Simulation summary

* NbPt2 [Immm]: r2SCAN electric field gradient (EFG) Vzz at niobium nuclei 3.27 ×10²¹ V/m², electric field gradient asymmetry η at the niobium nucleus 0.83, absolute value of eQV_zz/h at the niobium nucleus 25.3 MHz, frequency of the uppermost Nb NQR line 3.97 MHz